| compound | space group | system | functional | remark | result |
|---|---|---|---|---|---|
| LaPdSn2 | Cmcm | r2SCAN-relaxed structure, a < c < b | r2SCAN with spin–orbit coupling + Boltzmann transport with a constant mean free path | the same calculation in r2SCAN missed its lab check; so anisotropic that a polycrystal's value can lie far from the mean | apparent carrier conc. n_Hall at 295 K (from magnitude of avg. RH) 2.06 ×10²² cm⁻³; μH/λ at 295 K (mean free path λ in nm) 1.55 cm² V⁻¹ s⁻¹ |
| O vacancy with added 2 H near the interface of orthorhombic Hf0.5Zr0.5O2(100) on amorphous SiO2 | - | 0.7 Å deep in the o-phase Hf0.5Zr0.5O2, relative to interface 1 | HSE | one site in one model; the passivant doesn't stay bonded at the defect; its depth differs with its charge; this method missed its lab check | defect charge transition energy (+4/+2) above the valence band edge of orthorhombic Hf0.5Zr0.5O2 2.65 eV |
| the reaction Ru(C6H6)(chd)* + O* → Ru(cyclo[CH2CHCHCHCHCH])(C6H6)* + OH* on Ru(0001) precovered with 7.5 O per nm² | - | 1.59 nm² cell, chd: 1,3-cyclohexadiene | rev-vdW-DF2 | this method missed its lab check on clean surfaces' barriers; the clean surface's cell may differ in width | transition-state destabilization relative to the clean surface, both energies referenced to the gas (positive = less stable) 0.46 eV |
| the gas-phase dissociative electron attachment e⁻ + Te(iPr)2 → Te(iPr)⁻ + iPr | - | - | ωB97M-V//ωB97X-D3(BJ) | not checked against measurements | thermochemical reaction threshold ΔE(0 K) 0.30 eV |